Computed values

PBEsol on HSE06 geometries run on diamond cubic Si (space group Fd-3m), Pt on Si's site next to interstitial O, charge +1, spin 1/2, about Cs symmetry, nucleus: Si with 4 Si at 2.35 to 2.37 Å, 5.89 Å from the atom with the most spin, mean of 2 alike (remark: probably depends on the cell's size; the isotropic part lacks core polarization) finished: ²⁹Si isotropic hyperfine coupling constant = -4.17 MHz, anisotropic HF interaction constant b for ²⁹Si (defined by A∥ = a + 2b) = -1.67 MHz
PBEsol on HSE06 geometries run on beta-Si3N4 (space group P63/m), As on Si's site, charge -2, spin 1/2, about C1 symmetry, nucleus: Si with 4 N at 1.70 to 1.75 Å, 2.7 Å from the atom with the most spin (remark: this charge is never the stable one; the isotropic part lacks core polarization) finished: ²⁹Si isotropic hyperfine coupling constant = -16.2 MHz, anisotropic HF interaction constant b for ²⁹Si (defined by A∥ = a + 2b) = -1.69 MHz